Calculated properties

Within transition-state theory on optB88-vdW//r2SCAN+rVV10, the reaction O-H* + Hf(NMe2)4 → O-Hf(NMe2)3* + HNMe2 (Hf(NMe2)4 = tetrakis(dimethylamido)hafnium) at a full inhibitor layer of butylphosphonic acid (bound by BuPO3H2 + OH* → PC4H10O3* + H2O; 3.4 per nm²) on amorphous SiO2 with 4.1 OH/nm² (at a gas pressure of 10 Pa, in a 1.45 nm² simulation cell) (remark: not checked against measurements; from a constrained structure, not a true saddle; one patch of a glass that a learned potential made; the final products' energy is unknown; the slab has a lower form; with estimated vibrations) is found to have a lg(r_net / s⁻¹) per site, competing pathways excluded, T = 150 °C of -50.2, a lg(r_net / s⁻¹) per site, competing pathways excluded, T = 250 °C of -41.7 and a lg(r_net / s⁻¹) per site, competing pathways excluded, T = 350 °C of -35.8.